Calculated properties

| Compound | Space group | Case | Theory | Calculated largest Eg near the Fermi energy [eV] | Calculated energy of the lowest unoccupied state relative to the highest occupied state [eV] | Total spin magnetic moment of the cell [μ_B] | Largest local magnetic moment (spin contribution) [μ_B] |
|---|---|---|---|---|---|---|---|
| ZnSr2Te2F2 | P-4m2 | Co-for-Zn substitution (Co_Zn), 1-in-4 replacement | HSE06 | 1.953 | 1.953 | 3 | 2.551 |